Simulation summary

r2SCAN gives MgS (space group P63mc) a computed E_g (direct) of 4.14 eV. HSE06 gives GdLu₇O₁₂ (space group No. 24) a computed E_g (direct) of 5.25 eV. r2SCAN+rVV10 predicts that Cs₂MnNbSe₄ (space group No. 70) has a computed E_g (direct) of 0.66 eV. HSE06 gives RbCrUO6(NO3) (space group P21/c) a computed E_g (direct) of 3.98 eV, a computed fundamental gap including spin–orbit effects of 3.81 eV and a computed direct band gap with SOC of 3.84 eV. HSE06 gives K₃Cr(AsO₄)₂ (space group No. 164) a computed E_g (direct) of 4.27 eV. r2SCAN+U predicts that MgCo₅(P₂O₇)₄ (space group No. 2) has a computed E_g (direct) of 0.24 eV. HSE06 predicts that TlH₂PO₄ (thallous dihydrogen phosphate) (space group No. 2) has a computed E_g (direct) of 5.38 eV, a computed fundamental gap including spin–orbit effects of 5.13 eV and a computed direct band gap with SOC of 5.15 eV. r2SCAN predicts that AuSbOSe (space group No. 4) has a computed E_g (direct) of 1.89 eV and a computed fundamental gap including spin–orbit effects of 1.75 eV. HSE06 predicts that CoSnS (space group No. 14) has a computed E_g (direct) of 0.73 eV, a computed fundamental gap including spin–orbit effects of 0.42 eV and a computed direct band gap with SOC of 0.73 eV. r2SCAN predicts that K2CO3 (space group P63/mmc) has a computed E_g (direct) of 4.08 eV. HSE06 gives CsHf₂(AsO₄)₃ (space group No. 167) a computed E_g (direct) of 6.48 eV, a computed fundamental gap including spin–orbit effects of 6.49 eV and a computed direct band gap with SOC of 6.49 eV. HSE06 predicts that durangite (NaAl(AsO₄)F) has a computed E_g (direct) of 6.01 eV and a computed fundamental gap including spin–orbit effects of 6.01 eV. HSE06 gives C₁₀H₁₁N₃O₂S (space group No. 9) a computed E_g (direct) of 4.23 eV and a computed fundamental gap including spin–orbit effects of 4.22 eV. HSE06 predicts that Ga(SO4)F (space group P-1) has a computed E_g (direct) of 6.57 eV and a computed fundamental gap including spin–orbit effects of 6.57 eV. HSE06 predicts that CuPaBO₅ (space group No. 15) has a computed E_g (direct) of 3.80 eV and a computed fundamental gap including spin–orbit effects of 3.72 eV. HSE06 predicts that C₁₃H₃BBr₆F₂N₂S (space group No. 2) has a computed E_g (direct) of 1.93 eV and a computed fundamental gap including spin–orbit effects of 1.89 eV.